Computed values

Compound & Symmetry & Functional & Remark & Result \\
\hline
Li2Cs2P2Se6 & C2/m, no. 12 & HSE06 hybrid DFT & - & calculated direct gap Eg^dir 2.45 eV; calculated electronic band gap Eg with SOC included 2.40 eV \\
C20H36Sn2 & P-1, no. 2 & HSE06 hybrid DFT & - & calculated direct gap Eg^dir 3.45 eV; calculated electronic band gap Eg with SOC included 3.24 eV; calculated lowest direct energy gap with spin–orbit effects 3.45 eV \\
Nd4MnOSe6 & P63mc & HSE06 hybrid DFT & 4f levels left out & calculated direct gap Eg^dir 2.82 eV \\
Rb2HgO & Cm & HSE06 hybrid DFT & - & calculated direct gap Eg^dir 1.78 eV; calculated electronic band gap Eg with SOC included 1.48 eV; calculated lowest direct energy gap with spin–orbit effects 1.79 eV \\
K2PbGeO4 & Pmn21 & HSE06 hybrid DFT & - & calculated direct gap Eg^dir 4.41 eV; calculated electronic band gap Eg with SOC included 4.17 eV; calculated lowest direct energy gap with spin–orbit effects 4.20 eV \\
ordered InBr0.2Cl0.8 & I4/m, no. 87 & HSE06 hybrid DFT & - & calculated direct gap Eg^dir 1.76 eV; calculated electronic band gap Eg with SOC included 1.74 eV \\
Ra2MnPuO6 (radium manganese plutonium oxide) & Fmmm, no. 69 & r2SCAN+U & - & calculated direct gap Eg^dir 0.97 eV; calculated electronic band gap Eg with SOC included 0.79 eV \\
Li4CoFe3(PO4)4 & Pm & HSE06 hybrid DFT & - & calculated direct gap Eg^dir 3.52 eV \\
Sn3WP6O24 & R3, no. 146 & HSE06 hybrid DFT & - & calculated direct gap Eg^dir 4.21 eV; calculated electronic band gap Eg with SOC included 4.08 eV; calculated lowest direct energy gap with spin–orbit effects 4.10 eV \\
GaH4Br & P1, no. 1 & HSE06 hybrid DFT & - & calculated direct gap Eg^dir 4.10 eV; calculated electronic band gap Eg with SOC included 3.54 eV; calculated lowest direct energy gap with spin–orbit effects 4.08 eV \\
CuAu-ordered GaAlAs2 & P-4m2 & HSE06 hybrid DFT & - & calculated direct gap Eg^dir 1.91 eV; calculated electronic band gap Eg with SOC included 1.73 eV; calculated lowest direct energy gap with spin–orbit effects 1.80 eV \\
K2SrCu(NO2)6 & Fmmm & HSE06 hybrid DFT & - & calculated direct gap Eg^dir 2.86 eV \\
Ca8P5H & I-4, no. 82 & HSE06 hybrid DFT & - & calculated direct gap Eg^dir 2.46 eV; calculated electronic band gap Eg with SOC included 2.16 eV \\
K3Y2ScSe6 (potassium yttrium scandium selenide) & C2/m, no. 12 & r2SCAN+rVV10 & - & calculated direct gap Eg^dir 2.59 eV \\
Gd10C4Cl17 & P-1, no. 2 & HSE06 hybrid DFT & - & calculated direct gap Eg^dir 1.40 eV \\
RbLaSe2 (rubidium lanthanum selenide) & R-3m, no. 166 & HSE06 hybrid DFT & - & calculated direct gap Eg^dir 3.38 eV; calculated electronic band gap Eg with SOC included 2.85 eV; calculated lowest direct energy gap with spin–orbit effects 3.23 eV \\